According to r2SCAN, GaTi4S8 (F-43m) has an average volume per atom of 19.2 Å³/atom.
At the r2SCAN level, Zr5TiIr6 (C2/m) shows a Bader volume averaged over Zr sites of 12.8 Å3, a Bader volume averaged over Ti sites of 8.8 Å3 and a Bader volume averaged over Ir sites of 23.3 Å3.
At the r2SCAN level, Al1 H8 La1 Li2 (P-1, No. 2) shows a Bader volume averaged over Li sites of 3.5 Å3, a Bader volume averaged over La sites of 20.6 Å3, a Bader volume averaged over Al sites of 4.4 Å3 and a Bader volume averaged over H sites of 10.5 Å3.
At the r2SCAN+rVV10 level, C10H10BCl2F4Mo (Pmmn, No. 59) shows a NN C–H separation of 1.08 Å, a NN B–F separation of 1.40 Å, a NN Mo–C separation of 2.32 Å and a NN Mo–Cl separation of 2.40 Å.
At the r2SCAN level, Ir1 Mo2 Ta3 (Cmmm, No. 65) shows an ε_2^inter(0.5 eV) of 55, an ε_2^inter(0.75 eV) of 40, an ε_2^inter(1 eV) of 41, an ε_2^inter(1.25 eV) of 40, an ε_2^inter(1.5 eV) of 37 and an ε_2^inter(2 eV) of 39.
At the r2SCAN+rVV10 level, Br1 Pd1 Sr2 (P2_1/m, No. 11) shows a CIELAB lightness of 60, a CIELAB a* (+ red, − green) of 6, a CIE b* of 7 and a C* value in CIELAB color space of 9.
At the r2SCAN+U level, Eu2 O4 V1 (C2/m, No. 12) shows a Eu 5d PDOS at E_F (states/eV/Eu atom) of 0.037, a Eu 4f PDOS at E_F (states/eV/Eu atom) of 3.07, a V 3d PDOS at E_F (states/eV/V atom) of 0.88 and an O 2p PDOS at E_F (states/eV/O atom) of 0.12.
At the r2SCAN+rVV10 shifted to the HSE06 gap level, C16H14BrNO2S2 (P-1, No. 2) shows an optical absorption edge at 1 μm⁻¹ (direct transitions only) of 2.95 eV, a calculated absorption edge offset above E_g of 0.08 eV, an optical absorption edge at 10 μm⁻¹ (direct transitions only) of 3.07 eV, a direct optical absorption coefficient α at λ = 589 nm of 0.00 per μm and an ideal solar conversion efficiency of a 0.5 micron thick PV cell without phonon-assisted absorption of 4.2 %.
According to r2SCAN+rVV10, C8H18BrNO2SZn (P-1, No. 2) has a Bader volume averaged over N sites of 11.2 Å3, a Bader volume averaged over H sites of 7.0 Å3, a Bader volume averaged over Zn sites of 12.5 Å3, a Bader volume averaged over C sites of 9.6 Å3, a Bader volume averaged over O sites of 15.4 Å3 and a Bader volume averaged over S sites of 16.1 Å3.
At the r2SCAN level, Mo1 Rh1 Ti1 Zr1 (P4mm, No. 99) shows a Zr 4d PDOS at E_F (states/eV/Zr atom) of 0.48, a Ti 3d PDOS at E_F (states/eV/Ti atom) of 0.70, a Mo 4d PDOS at E_F (states/eV/Mo atom) of 1.19 and a Rh 4d PDOS at E_F (states/eV/Rh atom) of 0.58.
At the r2SCAN level, Bi1 O6 Pd1 Sn1 (P-31c, No. 163) (remark: metallic, and in good metals electrons carry most of the heat) shows a ratio of bulk modulus to shear modulus of 2.09, a longitudinal speed of sound of 5.61 km s⁻¹, a shear wave velocity of 3.03 km s⁻¹, a Debye sound velocity v_D of 3.38 km s⁻¹, a characteristic Debye temperature Θ of 433 K and an amorphous limit of the lattice thermal conductivity of 1.2 W/mK.
According to r2SCAN, Mn1 N4 Nb2 Sr1 (Cmcm, No. 63) has a ρ × λ (worst axis) of 491 ×10⁻¹⁶ Ω m².
At the r2SCAN+rVV10 level, C17H13BrClNO (P-1, No. 2) shows a hull distance of 227 meV per atom, a cohesive energy per atom of 5.13 eV per atom and a ρ of 1.76 g/cm³.
At the r2SCAN level, ordered Ta0.5Nb0.5O2 (I4_1md, No. 109) shows an electric field gradient V_zz at Ta of 9.21 ×10²¹ V/m², an electric field gradient asymmetry η at the tantalum nucleus of 0.44, an unsigned quadrupole coupling constant (QCC) of Ta of 706 MHz, a highest ν_NQR(Ta) of 148 MHz, an electric field gradient V_zz at Nb of -2.05 ×10²¹ V/m² and an electric field gradient asymmetry η at the niobium nucleus of 0.42.
At the r2SCAN+U level, Cr1 Ge1 Li4 O6 (C2, No. 5) shows an average volume per atom of 8.4 Å³/atom.
At the r2SCAN level, Li5 P3 Si1 (Cc, No. 9) shows a ⟨q_Bader⟩(Li) of 0.87 e, a ⟨q_Bader⟩(Si) of 1.93 e and a ⟨q_Bader⟩(P) of -2.10 e.
At the r2SCAN+rVV10 level, I3 Li1 Na2 (Immm, No. 71) shows an E_form of -1.43 eV per atom.
At the r2SCAN level, YTa2Si2 (I4/mmm) shows an ε_2^inter(0.5 eV) of 26, an ε_2^inter(0.75 eV) of 19, an ε_2^inter(1 eV) of 16, an ε_2^inter(1.25 eV) of 19, an ε_2^inter(1.5 eV) of 22 and an ε_2^inter(2 eV) of 23.
According to r2SCAN, Cu1 In3 Sc3 Si2 (P-62m, No. 189) has a NN Cu–In separation of 2.67 Å, a NN In–Si separation of 2.69 Å and a NN Sc–Cu separation of 2.86 Å.
According to r2SCAN+rVV10, In1 S6 Sb3 (Cmc2_1, No. 36) has an electron effective mass of 0.70 m₀.
According to r2SCAN, Cu1 Ga1 Mn1 Zn1 (Pmmm, No. 47) has an electric field gradient V_zz at Mn of -0.54 ×10²¹ V/m², an electric field gradient asymmetry η at the manganese nucleus of 0.42, an unsigned quadrupole coupling constant (QCC) of Mn of 4.28 MHz, a highest ν_NQR(Mn) of 1.24 MHz, an electric field gradient V_zz at Cu of 1.57 ×10²¹ V/m² and an electric field gradient asymmetry η at the copper nucleus of 0.63.
At the r2SCAN+U level, quadruple perovskite TmCu3Mn4O12 (Im-3, No. 204) (remark: 4f levels left out) shows a calculated E_CBM − E_VBM in the gapped spin channel of 2.02 eV.
At the r2SCAN level, Al1 Ga2 Pd8 (Immm, No. 71) shows an unsigned quadrupole coupling constant (QCC) of Al of 2.69 MHz and a highest ν_NQR(Al) of 0.789 MHz.
At the r2SCAN level, CaPtAl4Ge2 (R-3m) shows a single-crystal elastic constant C11 of 139 GPa, a single-crystal elastic constant C12 of 49.1 GPa, a single-crystal elastic constant C13 of 53.7 GPa, a single-crystal elastic constant C33 of 120 GPa, a single-crystal elastic constant C44 of 42.0 GPa and a single-crystal elastic constant C14 of 13.5 GPa.
At the r2SCAN level, Fe1 Pt3 Sc2 Si4 (P-4m2, No. 115) shows a modulus of rigidity of 45.5 GPa, a Young's modulus E of 124 GPa, a Poisson's ratio of 0.37, a ρ of 8.87 g/cm³, a bulk modulus −V(∂P/∂V) of 155 GPa and a universal anisotropic index of 1.2.
According to r2SCAN, Sc2PdZn6 (C2/m) has a CIELAB lightness of 79, a CIELAB a* (+ red, − green) of 2, a CIE b* of 5 and a C* value in CIELAB color space of 6.
At the r2SCAN level, Co1 Ni1 Sb4 (P2/m, No. 10) shows a ρ × λ (worst axis) of 40.3 ×10⁻¹⁶ Ω m².
At the r2SCAN level, Co1 Ir4 V5 (P4/mmm, No. 123) shows a ρ × λ (worst axis) of 31.5 ×10⁻¹⁶ Ω m² and a spin polarisation of the current of 3 %.
At the r2SCAN level, Ag3 Ca2 Ga1 Ge4 (P-4m2, No. 115) shows a CIELAB lightness of 76, a CIELAB a* (+ red, − green) of 1, a CIE b* of -3 and a C* value in CIELAB color space of 3.
According to r2SCAN+rVV10, Ga1 Se2 Te1 (P1, No. 1) has a hull distance of 99 meV per atom, a cohesive energy per atom of 3.08 eV per atom, a ρ of 4.95 g/cm³ and a ΔE_f with SOC of -0.345 eV per atom.
According to r2SCAN+U, Cu2 Na2 O6 Po1 (C2/m, No. 12) has a 3d orbital population per Cu atom (occupied states) of 9.2, an occupied Cu 3d band centre relative to the VBM of -3.21 eV, a 6p orbital population per Po atom (occupied states) of 1.3, an occupied Po 6p band centre relative to the VBM of -4.96 eV, a 2p orbital population per O atom (occupied states) of 5.1 and an occupied O 2p band centre relative to the VBM of -2.48 eV.
At the r2SCAN level, Mg1 Rh1 Sn1 (P4/nmm, No. 129) shows a ρ × λ (worst axis) of 15.1 ×10⁻¹⁶ Ω m².